With hybrid DFT (HSE06), we obtain for MgScCuPt (P4mm) a density of electronic states g(E) within roughly 0.2 eV on either side of the Fermi level of 0.412 states/eV per atom.